- Mg$_{2}$SnO$_{4}$ (#55): r²SCAN mass density 4.95 g cm⁻³, cohesive energy per atom 5.05 eV per atom [measured: Mg2SnO4 (Fd-3m): density = 4.74 g/cm³]
- delafossite CuAlO2 (R-3m): r²SCAN mass density 5.14 g cm⁻³, energy relative to competing phases -30 meV/atom, cohesive energy per atom 5.58 eV per atom [measured: density = 5.104 g/cm³ (rhombohedral, X-ray)]
- Ti$_{2}$O$_{3}$ (#71): r2SCAN+rVV10 mass density 4.58 g cm⁻³, energy relative to competing phases 25 meV/atom, cohesive energy per atom 6.89 eV per atom, electronic density of states at the Fermi level N(E$_{F}$) 0.47 per eV per atom [measured: Ti2O3 (R-3c): density = 4.574 g/cm³ (X-ray), cohesive energy = 6.7 eV per atom (heat of atomization of crystalline solid)]
- NbIrB$_{3}$ (#63): r²SCAN mass density 11.00 g cm⁻³, cohesive energy per atom 6.95 eV per atom, electronic density of states at the Fermi level N(E$_{F}$) 0.25 per eV per atom
- half-Heusler HfIrAs: r2SCAN+rVV10 mass density 13.17 g cm⁻³, energy relative to competing phases -22 meV/atom, cohesive energy per atom 6.77 eV per atom
- LaAuO$_{2}$ (#166): r²SCAN mass density 7.87 g cm⁻³, energy relative to competing phases 61 meV/atom, cohesive energy per atom 5.63 eV per atom
- SiO$_{2}$ (#14): r2SCAN+rVV10 mass density 2.47 g cm⁻³, cohesive energy per atom 6.54 eV per atom [measured: SiO2 (phase not stated): density = 2.6 g/cm³ (not fused silica); SiO2 (quartz, P3121): cohesive energy = 434 kcal/mol]
- MgPd$_{6}$BBi (#216): r²SCAN mass density 10.52 g cm⁻³, energy relative to competing phases 39 meV/atom, cohesive energy per atom 4.26 eV per atom, electronic density of states at the Fermi level N(E$_{F}$) 0.56 per eV per atom